Simulation summary

At the r2SCAN level, Sr2CuIn (Amm2) shows a magnitude of the In quadrupole coupling constant of 52.6 MHz and a highest pure quadrupole resonance frequency of indium of 8.75 MHz.